DFT results

compound  system  functional  remark  ΔEB(O 1s, initial state) with respect to the pristine-film O average [eV]  O 1s binding energy shift in the initial-state approximation, relative to the same atom without the defect [eV]
low-density non-crystalline InGaZnO4 (mass density 5.24 g/cm³)  O atom (bonded to 1 In and 2 Ga; 2.81 Å from the defect) at interstitial H (charge -1; as H on metal; nearest metals Ga at 1.6 Å, Zn at 3.1 Å, Zn at 3.2 Å, Ga at 3.2 Å and Zn at 3.3 Å)  r2SCAN  not checked against measurements; a learned potential made the glass; usually not the lowest form at this charge; without the cell's charged background, about 0.2 eV higher per unit of positive charge; with the core hole its sign may differ  0.01  -0.16